Computed values

Calculations on interstitial H near the interface of Al2O3 on cation-terminated In0.5Ga0.5As(001) (0.1 Å into the amorphous Al2O3 from interface 1, the upper cation-terminated (001) face of In0.5Ga0.5As against Al2O3, bonded to 1 O at charge +1, bonded to 1 O at charge -1) with HISS (remark: one site in one model; one charge is only metastable; the H stays a proton, with its electrons on the stack's own atoms; its depth differs with its charge; the same calculation in HSE06 missed its lab check) yield a transition level above valence band of In0.5Ga0.5As (+1/0) of 1.54 eV and a transition level above valence band of In0.5Ga0.5As (+1/-1) of 1.29 eV.